Simulation summary

* bare monoclinic ZrO2(-111), intact adsorbed Hf(NEtMe)4, coverage 0.75 per nm²: r2SCAN on r2SCAN+rVV10 geometries adsorbate-induced vacuum level shift relative to the adsorbate-free surface -0.51 eV
* α-cristobalite SiO2(101) surface with 4.9 single silanol groups per nm², adsorbed product of the step O-HfCl3* + H2 → O-HfHCl2* + HCl (earlier: HfCl4 binds at O-H and loses Cl as HCl), coverage = 0.61/nm2: r2SCAN on r2SCAN+rVV10 geometries (remark: the product may have lower forms) adsorbate-induced vacuum level shift relative to the adsorbate-free surface 0.42 eV
* amorphous Si3N4 (NH2: 4.3 nm⁻², NH: 4.3 nm⁻²), reacted RuCpEt(CO)2 (inserted into a surface Si-N bond), coverage = 0.86/nm2: r2SCAN on r2SCAN+rVV10 geometries (remark: one small patch, and a learned potential made the glass; the surface is metastable, as it has a lower form; other products may be lower) adsorbate-induced vacuum level shift relative to the adsorbate-free surface 0.73 eV
* p(2×2) asymmetric-dimer reconstruction of clean Si(100), intact adsorbed AlCl3, coverage = 0.85/nm2: r2SCAN on r2SCAN+rVV10 geometries adsorbate-induced vacuum level shift relative to the adsorbate-free surface 0.09 eV
* OH-terminated anatase TiO2(001) (4.7 terminal OH nm⁻²), adsorbed product of the step O-H* + ZnEt2 → O-ZnEt* + C2H6, coverage = 0.78/nm2: r2SCAN on r2SCAN+rVV10 geometries (remark: the real surface's full reconstruction is left out; the product may have lower forms) adsorbate-induced vacuum level shift relative to the adsorbate-free surface -0.05 eV
* bare Si0.5Ge0.5(100), with buckled dimers (p(2×2)), intact adsorbed acetic acid, coverage 0.82 per nm²: r2SCAN on r2SCAN+rVV10 geometries (remark: one random arrangement of the alloy) adsorbate-induced vacuum level shift relative to the adsorbate-free surface -0.94 eV
* amorphous Al2O3 with a surface OH density of 7.2 nm⁻², reacted SF4 (split into F2OS (with O from the slab, with no bond to the surface), HF (with H from the slab, with no bond to the surface) and F (on Al)), coverage = 0.90/nm2: r2SCAN on r2SCAN+rVV10 geometries (remark: one small patch, and a learned potential made the glass; the surface is metastable, as it has a lower form; other products may be lower) adsorbate-induced vacuum level shift relative to the adsorbate-free surface 0.44 eV
* amorphous InGaZnO4 with a surface OH density of 6.9 nm⁻², intact adsorbed HCOOH, coverage = 0.86/nm2: r2SCAN on r2SCAN+rVV10 geometries (remark: one small patch, and a learned potential made the glass; the surface is metastable, as it has a lower form) adsorbate-induced vacuum level shift relative to the adsorbate-free surface -0.35 eV
* hydroxylated monoclinic HfO2 (-111) facet with 2.3 terminal OH and 2.3 μ-OH groups per nm², adsorbed product of the step O-H* + MoCl5 → O-MoCl4* + HCl, coverage = 0.76/nm2: r2SCAN on r2SCAN+rVV10 geometries (remark: the product may have lower forms) adsorbate-induced vacuum level shift relative to the adsorbate-free surface 0.84 eV
* hydroxylated wurtzite ZnO(0001) (5.6 bridging OH/nm²), adsorbed product of the step OH* + EtSH → SEt* + H2O, coverage = 0.92/nm2: r2SCAN on r2SCAN+rVV10 geometries (remark: the slab has an unscreened polarization field; the product may have lower forms) adsorbate-induced vacuum level shift relative to the adsorbate-free surface 0.35 eV